First-principles data

In2SeS (R3m, rhombohedral), 2D sheet, 2L by HSE06@PBE -> calculated minimum direct band gap 1.852 eV
Mg2CdZnO4(110) (P4mm, tetragonal), film thickness 4.4 Å by HSE06@PBE -> calculated minimum direct band gap 3.237 eV
WSeTe (Imm2), sheet, 1 layer by optB86b-vdW -> calculated minimum direct band gap 1.195 eV
Si (C2/m, monoclinic) by TPSS -> calculated minimum direct band gap 0.580 eV; vs measured: Si (phase not stated): smallest direct gap 3.4 eV (4.2 K, at the Γ point)